Computed values

the gas-phase reaction Mo(N(CH3)2)4 + cyclo[NHSiH2NHSiH2] → Mo(cyclo[NSiH2NHSiH2])(N(CH3)2)3 + HN(CH3)2 (second reactant: a molecular model of a silazane ring of two Si; surface modeled: silicon nitride) was studied in ωB97X-D3(BJ), where its Mo-N distance (reacting bond in the first reactant) equals 1.93 Å, its Mo-N Mayer bond order (reacting bond in the first reactant) equals 0.96 and its Hirshfeld charge on the Mo in the first reactant equals 0.64 e.